Computed values

With r²SCAN with HSE06 band edges, we obtain for HgBeS2 (space group Pna2_1, orthorhombic) a p-type doping limit above the VBM of 0.11 eV and a depth of the n-type pinning level below EC of 0.50 eV. Calculations on HgCd2SeS2 (space group Cmc2_1, orthorhombic) with r²SCAN+rVV10 with HSE06 band edges yield a p-type doping limit above the VBM of 0.08 eV and a depth of the n-type pinning level below EC of -0.51 eV.